Computed values

wurtzite GaN with Nd on 33.3% of the cation sites, stress-free, one quasi-random Ga32Nd16N48 cell / r2SCAN+rVV10 / mean Born effective charge of Ga (perpendicular to c) 2.74 e / mean Born effective charge of Ga (along c) 2.82 e / mean Born effective charge of Nd (perpendicular to c) 3.49 e / mean Born effective charge of Nd (along c) 3.65 e / mean Born effective charge of N (perpendicular to c) -2.99 e / mean Born effective charge of N (along c) -3.10 e